rhombohedral Cu2MoBr6 (R-3) | rVV10 | bulk modulus 23 GPa
Y2ZnGe (C2/m) | PET-OMat-S (machine-learned potential) | bulk modulus 66 GPa
K2MnF5 (P4/mmm) | r²SCAN (remark: not the ground state) | bulk modulus 27 GPa
monoclinic CoPt4Cu7 (P2/m) | EAM (force field) | bulk modulus 167 GPa
trigonal Mg2YAs2 (P-3m1) | GGA-PBEsol | bulk modulus 69 GPa
monoclinic CdCN2 (C2/m) | GGA-PBEsol | bulk modulus 98 GPa
monoclinic Sc8RuCu2 (C2/m) | PET-OMAD-S (machine-learned potential) | bulk modulus 77 GPa
orthorhombic Ru5PdGa6 (Immm) | PET-OMat-S (machine-learned potential) | bulk modulus 184 GPa
trigonal Al2InSi3C3N3 (P31m) | GGA-PBEsol | bulk modulus 197 GPa
orthorhombic RbLi2F3 (Immm) | SevenNet-l3i5 (machine-learned potential) | bulk modulus 42 GPa
triclinic Ba2CaB2Se3S3 (P1) | PET-OMAD-S (machine-learned potential) | bulk modulus 38 GPa
trigonal CsNaPbF6 (P312) | GGA-PBEsol | bulk modulus 19 GPa
triclinic Nb10PtAu (P-1) | GGA-PBEsol | bulk modulus 199 GPa
cubic Ba4CaTa3O12 (Im-3m) | GGA-PBEsol | bulk modulus 155 GPa
orthorhombic CsRbAu2O2 (Immm) | HSE | bulk modulus 25 GPa
orthorhombic BaCa2MgSe4 (Cmcm) | GGA-PBEsol | bulk modulus 44 GPa
monoclinic MgAu8Al2 (C2/m) | PET-OMAD-S (machine-learned potential) | bulk modulus 133 GPa
In2SnSe (I-42d) | PET-OMat-S+D3(BJ) (machine-learned potential) | bulk modulus 39 GPa
tetragonal Sn5BiSb4 (I4/mmm) | GGA-PBEsol | bulk modulus 58 GPa
monoclinic Rh7Pt5 (C2/m) | GGA-PBEsol | bulk modulus 293 GPa
tetragonal Ti2Co3Ni4Al5 (P4mm) | PET-OMat-S (machine-learned potential) | bulk modulus 162 GPa
monoclinic Ge4Sn4Se3STe4 (Pm) | PET-OMAD-S (machine-learned potential) | bulk modulus 40 GPa
WMoC (P-3m1) | GGA-PBEsol | bulk modulus 309 GPa
orthorhombic In2Ga2PSb3 (Amm2) | MACE-MPA-0 (machine-learned potential) | bulk modulus 47 GPa
monoclinic Ti3Cu2Al4 (C2/m) | GGA-PBEsol | bulk modulus 128 GPa
tetragonal NbPd3Zn2 (P4/mmm) | GGA-PBEsol | bulk modulus 183 GPa
HfZr2ZnO (Cmc21) | MACE-MPA-0 (machine-learned potential) | bulk modulus 153 GPa
tetragonal Hf2Zr7TiZn10 (I4mm) | PET-OMat-S (machine-learned potential) | bulk modulus 107 GPa
ZrRhCuIn (F-43m) | PET-OMAD-S (machine-learned potential) | bulk modulus 149 GPa
tetragonal Ti5Pd (P4/mmm) | GGA-PBEsol | bulk modulus 131 GPa
Mg4HgPbSe4Te2 (Cm) | r²SCAN | bulk modulus 41 GPa
rhombohedral Ga4BAs3Sb2 (R3m) | MACE-MPA-0 (machine-learned potential) | bulk modulus 63 GPa